Calculated properties

Formula	Space group	System	Method	Shortest H-W distance [Å]	Shortest H-Si distance [Å]	Distance of H from the nearest ideal Si site (a vacated one) [Å]
WSi2	I4/mmm	H trapped at a vacancy of Si, H next to 1 W and 4 Si	r2SCAN meta-GGA	1.76	2.27	0.88